Computed values

We ran MACE-MPA-0 (machine-learned potential) on Os2O2BrCl3 (#5) (remark: doubtful: it includes the strain energy of another functional's geometry) and found that its mixing enthalpy with respect to Immm OsOCl2 and Immm OsOBr2 is -3.712 meV per atom.